Compound  Space group  Theory  Result
tetragonal intermetallic Ta6NbRu  I4/mmm  r²SCAN  absolute value of eQV_zz/h at the ruthenium nucleus 29.8 MHz; highest pure quadrupole resonance frequency of ruthenium 8.94 MHz
orthorhombic intermetallic VRuRhPt  Pmmm  r²SCAN  absolute value of eQV_zz/h at the ruthenium nucleus 41.3 MHz; highest pure quadrupole resonance frequency of ruthenium 12.3 MHz; Vzz at the Rh nucleus 1.76 ×10²¹ V/m²; electric field gradient asymmetry η at the rhodium nucleus 0.97